DFT results

| Compound | Symmetry | System | Method | Remark | Result |
|---|---|---|---|---|---|
| PdAg5 | Cmmm | +0.8% biaxial strain in the (100) plane | r²SCAN | - | lattice constant a 4.053 Å; lattice constant b 12.21 Å; lattice constant c 4.098 Å; density 10.58 g/cm³; mean distance to the nearest neighbour 2.857 Å; shortest distance from Pd to its first shell of neighbours 2.860 Å |
| Ir$_{3}$NbSi$_{4}$ | R3 | - | HSE | - | volume 14.2 Å³ per atom |
| In2GaTe3 | P-3m1 | +2% biaxial strain in the (0001) plane, other dimensions held | SCAN | - | density of states within about 0.2 eV of the Fermi level 0.385 states/eV per atom |
| Al$_{2}$RhTi | P$\bar{6}$m2 | - | r²SCAN | - | density 5.582 g/cm³; mean distance to the nearest neighbour 2.610 Å; lattice constant a 2.899 Å; lattice constant c 8.372 Å; mean distance from the Rh site to its 12 nearest neighbours 2.719 Å |
| CsH2N | Cm | - | HSE | - | calculated smallest direct gap 3.166 eV |
| NaCl-type CrC | - | biaxially strained by +1.6% in the (110) plane, cell otherwise fixed | r²SCAN+SOC | - | density of states within about 0.2 eV of the Fermi level 0.410 states/eV per atom; largest spin moment on one atom 2.241 μB; largest orbital moment on one atom, in size 0.022 μB |
| Mg$_{2}$SeS | P3m1 | superlattice with 4/4 periodicity | GGA-PBEsol | - | mean lattice thermal conductivity at 300 K 9.152 W/(m K); lattice thermal conductivity across the c axis at 300 K 11.65 W/(m K); lattice thermal conductivity along the c axis at 300 K 4.146 W/(m K); mean lattice thermal conductivity at 300 K with a single isotope of each element 9.592 W/(m K) |
| CrAu$_{2}$O$_{2}$ | P$\bar{3}$m1 | under biaxial strain of -1% in the (0001) plane | r²SCAN+rVV10 | doubtful: the k-mesh, or the interpolation on it, may be too coarse | net moment 0.54 μB per atom |
| ZrLu$_{2}$O$_{5}$ | C2/c | - | r²SCAN+rVV10 | - | energy of formation -3.82 eV per atom |
| In$_{4}$As$_{2}$PSb | I$\bar{4}$ | - | r²SCAN | without LO-TO splitting | top optical phonon 295 cm⁻¹ |
| Rb2MnBr4 | I4/mmm | - | MACE-MPA-0 (machine-learned potential) | not the ground state; without LO-TO splitting | top optical phonon 129 cm⁻¹ |
| TiGeO$_{4}$ | C222$_{1}$ | - | GGA-PBEsol | without LO-TO splitting | top optical phonon 995 cm⁻¹ |